rev-vdW-DF2 run on dissociation of adsorbed SiCl4 into adsorbed SiCl3 and Cl on N-covered, Si-terminated tetragonal MoSi2(112) (7.3 N nm⁻²), 1.24 nm² cell (remark: not checked against measurements; the surface itself rearranges; the layer rearranges into a lower form than its reference; the layer has a lower arrangement that the search missed; may include a further rebuilding of the surface) finished: ΔE of reaction with adsorbates at infinite separation = -0.92 eV
r²SCAN+rVV10//rev-vdW-DF2 run on dissociation of adsorbed CH3C(CH2)NC(CH3)NCCH3 into adsorbed CH3CNC(CH3)NC(CH2)CH2 and an adsorbed H atom on Ni-terminated δ-Ni2Si(100) (axes b < a < c) (remark: not checked against measurements) finished: ΔE of reaction with adsorbates at infinite separation = 0.35 eV
rev-vdW-DF2 run on bond scission of adsorbed SiHF that gives SiH* and F* on ruthenium (0001) (remark: not checked against measurements; a bond is so stretched that an adsorbate may be little more than its pieces) finished: ΔE of reaction with adsorbates at infinite separation = 1.15 eV
RPBE//rev-vdW-DF2 run on bond scission of adsorbed W(CH3) that gives W(CH2)* and H* on tungsten (110) (remark: this method puts whole depositions too far uphill) finished: ΔE of reaction with adsorbates at infinite separation = 0.02 eV
r²SCAN+rVV10//rev-vdW-DF2 run on elementary step CHC(C)O* + O* → CC(C)O* + OH* on Mo(111) (remark: not checked against measurements) finished: ΔE of reaction with adsorbates at infinite separation = 0.95 eV
RPBE//rev-vdW-DF2 run on dissociation of adsorbed HCN into adsorbed CH and an adsorbed N atom on Al-terminated γ-TiAl(110) (remark: not checked against measurements) finished: ΔE of reaction with adsorbates at infinite separation = -1.13 eV
rev-vdW-DF2//r²SCAN+rVV10 run on methylated a-SiO2 slab modeling SiOCH, bearing 2.8 Si-CH3 groups and 1.4 OH groups per nm², reaction O-H* + Hf(NO3)4 → O-Hf(NO3)3* + HNO3, 1.45 nm² cell (remark: not checked against measurements; one patch of a glass that a learned potential made; other bonds change too; the product isn't quite the equation's; the slab may have a lower form) finished: reaction energy including product desorption, relative to the separated reactants = -0.17 eV
r²SCAN+rVV10 run on clean TiN(100) surface, reaction Hf(NMe2)4 → C8H23HfN4* + H* (by C-H scission, on the surface's metal atoms; Hf(NMe2)4 = tetrakis(dimethylamido)hafnium) at a full inhibitor layer of butanal (bound by butanal → C4H7O* + ½ H2; 5.6 per nm²), less one molecule per cell,, 1.78 nm² cell (remark: not checked against measurements) finished: reaction energy before product desorption, relative to the separated reactants = 1.41 eV
optB88-vdW//rev-vdW-DF2 run on the reaction Hacac* → acac* + H* on Ir(111), Hacac: acetylacetone (enol), acac: acetylacetonate (remark: not checked against measurements) finished: ΔE of reaction with adsorbates at infinite separation = -0.12 eV
rev-vdW-DF2 run on the reaction CH3CH2CHC* → CH3CHCHC* + H* on Al/Ir-terminated IrAl(110) (remark: not checked against measurements) finished: ΔE of reaction with adsorbates at infinite separation = 0.07 eV
r²SCAN+rVV10//rev-vdW-DF2 run on bond scission of adsorbed CH3NH2 that gives CH2NH2* and H* on rhodium (111) (remark: not checked against measurements; the slab's lower magnetic state isn't used) finished: ΔE of reaction with adsorbates at infinite separation = -0.18 eV
optB88-vdW//rev-vdW-DF2 run on the reaction cyclo[CH2CH2CH2CH2CH2]* → cyclo[CH2CH2CH2CH2CH]* + H* on Si-terminated C49-TiSi2(021) (axes a < c < b) (remark: not checked against measurements) finished: ΔE of reaction with adsorbates at infinite separation = -0.41 eV
r²SCAN+rVV10//rev-vdW-DF2 run on CH3CH2C* → CH3CHC* + H* on the N-terminated ε-TaN(10-11) surface (remark: not checked against measurements) finished: ΔE of reaction with adsorbates at infinite separation = -0.39 eV
optB88-vdW//r²SCAN+rVV10 run on Si(110) slab with one H adsorbed on each Si atom of the top layer, reaction Si-H* + SiHCl3 → Si-SiCl3* + H2, 1.25 nm² cell (remark: not checked against measurements) finished: reaction energy before product desorption, relative to the separated reactants = -0.24 eV, reaction energy including product desorption, relative to the separated reactants = -0.16 eV, byproduct desorption energy, E_des = 0.08 eV
PBE0-D3(BJ) on r²SCAN+rVV10 geometries run on OSG network (SiCOH) of composition Si22C22O33H66 with as many CH3 groups as silicon atoms, reaction Si-CH3 + H2O → Si-OH + CH4 of one molecule with one Si-CH3 bond, lowest found in a search over such bonds (remark: the same calculation in r2SCAN+rVV10 missed its lab check on reaction energies; the glass is a bond-switching model) finished: ΔEr (free gas + empty glass → reacted glass + free gaseous byproduct, < 0 if favorable) = -1.28 eV
optB88-vdW//rev-vdW-DF2 run on the reaction CHCHCHCHCHO* → CHCHCCHCHO* + H* on Cu(111) (remark: not checked against measurements) finished: ΔE of reaction with adsorbates at infinite separation = 0.48 eV